Simulation summary

Calculations on near-interface N_O in an a-HfO2/a-InGa3Zn2O8 stack (site in the amorphous InGa3Zn2O8 film, 0.6 Å off interface 1, bonds to 1 gallium, 1 hafnium and 1 zinc) with HSE06 (remark: one site in one model; the glass itself may hold the carrier; includes a wider rearrangement of the stack; not converged with the cell's size; this method missed its lab check; includes rebonding) yield a configuration-coordinate difference ΔQ between the +1 and -1 charge states of 25.6 amu^½ Å.

With DD-PBE0 on HSE06 geometries, we obtain for the Si-C pair (Si_Hf–C_O) in polar orthorhombic HfO2 [Pca21] (charge -1, spin 1/2, on the O site with 4 Hf at a mean 2.18 Å, about C1 symmetry, nucleus: Hf with 6 O at 2.04 to 2.25 Å and 1 C at 2.32 Å, 2.32 Å from the atom with the most spin) (remark: this charge is never the stable one; the electron may be partly the host's own; the isotropic part lacks core polarization) an isotropic component of the ¹⁷⁷Hf hyperfine tensor of 37.9 MHz and an axial part (A∥ − A_iso)/2 of the ¹⁷⁷Hf hyperfine tensor of 5.66 MHz.

With DLPNO-CCSD(T)/CBS//B3LYP-D4 plus ωB97M-V/SMD solvation, we obtain for the aqueous reaction H3PO4 + In(OH)2(NHInCl2(H2O))(H2O) → P(O)(OH)2(OInCl2(H2O)) + In(OH)2(NH2)(H2O) (undissociated molecules at 1 mol/L in pure water, no explicit solvent) (remark: checked against only a few measurements) a change in Gibbs energy on reaction at 25 °C of -31.0 kJ/mol.

Calculations on the band of the Hf-H stretch of HfH bonded to four O (one mode per cell) at the reacting site after the step O-Hf(OMe)3* → O-HfH(OMe)2* + H2C=O (earlier: Hf(OMe)4 monomer binds at O-H and loses OMe as MeOH) on α-cristobalite SiO2(101) with 4.9 single silanols per nm² (1.6 nm² cell) with r²SCAN+rVV10 (remark: the product may have lower forms) yield an average length of the stretching bonds of 1.838 Å and a longitudinal Cartesian force constant between the bonded atoms of 11.1 eV/Å².

With r2SCAN, we obtain for the Si-B pair (Si_Hf–B_Si) in hafnon (HfSiO4) (charge -2, Cs symmetry, atom: the defect's B, with 4 O as neighbours) a largest eigenvalue of the on-site force-constant matrix (all other atoms held fixed) of 29.6 eV/Å², an on-site force constant along the intermediate principal axis (all other atoms fixed) of 27.4 eV/Å² and a smallest eigenvalue of the on-site force-constant matrix with all other atoms held fixed of 16.6 eV/Å².

Calculations on [Ga(C10H13N2O8)(H2O)](aq) (octahedral, singlet, ligand bound by 2 amine N and 3 carboxyl O, protonated at carboxyl O; ligand, in any protonation state: ethylenediaminetetraacetate) with ωB97M-V/SMD//B3LYP-D4 with no outer waters yield an IAO partial charge of Ga of 1.22 e, an intrinsic atomic orbital charge on the ethylenediaminetetraacetate ligand of -1.39 e, an IAO charge on the water ligand of 0.17 e and a maximum hydrogen IAO charge of 0.441 e.

With PBE0-D3(BJ)//ωB97X-D3(BJ), we obtain for the gas-phase silylation Ta(N(CH3)2)5 + SiH2Cl2 → Ta(N(CH3)2)4(SiHCl2) + HN(CH3)2 (remark: not checked against measurements) a relative enthalpy ΔH of the singlet TS in step 1 of 2 at 298 K (separated reactants as zero) of 46.8 kJ/mol.

Calculations on a substitutional W dopant in diamond (C) (charge -1, spin 1/2, about D2d symmetry, nucleus: W with 12 C at 1.86 to 2.60 Å, part of the defect and with the most spin) with DD-PBE0 on HSE06 geometries yield a ∫(ρ↑ − ρ↓) dV over the atom's Voronoi cell of 0.643 electrons.

Calculations on the reaction Cl(g) → Cl(surface) on initially bare CoSi2(111), ending in a Si-Co-Si trilayer, after adsorbing 8.2 Cl per nm² (1.10 nm² cell) with r²SCAN+rVV10 (remark: not checked against measurements) yield a mean reaction energy between zero coverage and this coverage of -3.68 eV.

With r2SCAN, we obtain for a Ga atom (bonded to 5 O; 2.91 Å from the defect) at an O vacancy holding two H (charge +2; as one H on metal and a hydroxyl; the missing O was bonded to 1 In, 1 Ga and 1 Zn; nearest metals Ga at 2.1 Å, Zn at 2.2 Å, In at 2.7 Å, Ga at 2.8 Å and Zn at 3.1 Å) in amorphous In-Ga-Zn-O (In:Ga:Zn = 1:4:1) (remark: such values missed their lab check; a learned potential made the glass) a NQCC C_Q for Ga-71 of -14.9 MHz and an asymmetry ηQ of the quadrupole coupling tensor of 0.29.

With r²SCAN ΔSCF, we obtain for interstitial Rh in wurtzite GaN [P63mc] (charge -1, atom: Ga with 2 N at 1.87 to 1.91 Å and 1 Rh at 2.16 Å, 2.2 Å from the defect) (remark: such values missed their lab check, which had only other elements) a Ga 2p core-level shift relative to the perfect crystal of -0.53 eV, a Ga 2p BE shift due to initial-state effects, relative to the perfect lattice of -0.12 eV and a final-state contribution to the Ga 2p core-level shift relative to the perfect crystal of -0.41 eV.

With LAK on r²SCAN geometries, we obtain for an O atom (bonded to 1 Ga and 3 Zn; to 1 Ga and 2 Zn without the defect; 2.97 Å from the defect) at interstitial H (charge -1; as H on metal; nearest metals Zn at 1.6 Å, Zn at 1.8 Å, Ga at 3.1 Å, Ga at 3.2 Å and Zn at 3.3 Å) in amorphous Ga-Zn oxide (Ga:Zn = 1:1) (remark: such values missed their lab check; a learned potential made the glass; usually not the lowest form at this charge) a ¹⁷O quadrupole coupling constant (C_Q) of 3.16 MHz.